L12 Fe3Pt (Pm-3m) / WC / magnetic moment per atom 2.11 Bohr magnetons per atom; vs experiment: saturation moment per atom 2.2 μB (Cu3Au (L1_2) type, ordered, extrapolated to 0 K, magnetization)
TiSi₃O₈ (C2, monoclinic) / PBEsol / crystallographic density D_x 2.088 g/cm³ / mean NN distance 1.637 Å / a-axis lattice constant 7.375 Å / b lattice parameter 7.575 Å / cell parameter along the c axis 7.406 Å / conventional-cell β 90.00 deg
ZrHf₃C₄ (R3̄m, rhombohedral) / r2SCAN / cell volume per atom 12.6 Å^3/atom
rock-salt NaH / r2SCAN / computed band gap E_g 4.41 eV
HoNi₉Ge₄ (I4/mcm, tetragonal) / PBE / ΔE_f -0.38 eV atom⁻¹
Al₄PAs₃ (Amm2, orthorhombic) / LDA / computed band gap E_g 1.34 eV
ZrNbN₂ (Pmm2, orthorhombic) / PBE / density of states N(E) averaged over approximately E_F ± 0.2 eV 0.529 states/eV per atom / average v_F 3.316 10⁵ m/s
Cd₅S₂SeTe₂ (R3m, rhombohedral), uniaxial ε_[0001] = -2.25%, ε_⊥ = 0 / PBEsol / strain energy 3.729 meV atom⁻¹ / longitudinal stress in uniaxial tension (+) or compression (−) -1.841 GPa
MgTe (P6₃mc, hexagonal), uniaxial ε_[112̄0] = +3%, ε_⊥ = 0 / PET-OMat-S (machine-learned potential) / strain energy 4.552 meV atom⁻¹ / longitudinal stress in uniaxial tension (+) or compression (−) 1.444 GPa
TiV₂NbO₈ (Pmmm, orthorhombic) / RPBE / magnetic moment per atom 0.23 Bohr magnetons per atom
Pd2Si (P-62m), -2% biaxial strain in the (0001) plane / r2SCAN / density of states N(E) averaged over approximately E_F ± 0.2 eV 0.218 states/eV per atom / strain energy 6.198 meV atom⁻¹ / mean in-plane normal stress in the tension-positive convention -3.206 GPa
NaBiSe₂ (R3̄m, rhombohedral) / PBEsol / cell volume per atom 26.4 Å^3/atom